{"compound": "the gas-phase reaction MnCp(CO)2(py) → MnCp(CO)(py) + CO", "system": "py: pyridine", "method": "PBE0-D3(BJ)", "remark": "this method missed its lab check; a ground state's spin is unsure", "bond dissociation enthalpy (BDE) at 298 K [kJ mol⁻¹]": 153.3, "reaction entropy at 298 K and 1 bar [J/(mol K)]": 184}
{"compound": "splitting of adsorbed Ta(NH3)I2 into adsorbed Ta(NH3)I and one iodine adatom on the nitrogen-terminated (10-11) plane of epsilon-phase TaN", "method": "harmonic transition-state theory on RPBE//rev-vdW-DF2", "log10(kf/s⁻¹) at 200 °C": 12.5, "log10(kf/s⁻¹) at 300 °C": 12.5, "log10(kf/s⁻¹) at 400 °C": 12.5, "log10(k_rev/s⁻¹) at 300 °C, per site at unit coverages": 10.5}
{"compound": "COS adsorbate on the clean (110) surface of molybdenum", "system": "molecularly adsorbed at 0.89 per nm²", "method": "r2SCAN+rVV10", "remark": "partly dissociated, with a bond stretched by over 18%; at best metastable, as a reacted form is lower in r2SCAN+rVV10", "shortest S-Mo bond length between adsorbate and surface [angstrom]": 2.43, "shortest O-Mo bond length between adsorbate and surface [angstrom]": 2.13, "shortest C-Mo bond length between adsorbate and surface [angstrom]": 2.11, "largest change in S-C bond length on adsorption [angstrom]": 0.307, "largest change in C-O bond length on adsorption [angstrom]": 0.187}
{"compound": "amorphous InGaZnO4 (cooled at 3 K/ps)", "system": "O atom (bonded to 2 In and 1 Ga; 3.36 Å from the defect) at interstitial H (charge -1; as H on metal; nearest metals In at 1.8 Å, Ga at 1.9 Å, Ga at 2.5 Å, Ga at 2.8 Å and In at 3.8 Å)", "method": "HSE06 on r2SCAN geometries", "remark": "such values missed their lab check; a learned potential made the glass; usually not the lowest form at this charge; includes a lasting rearrangement of the glass", "¹⁷O quadrupole coupling C_Q (eQV_zz/h) [MHz]": 5.51}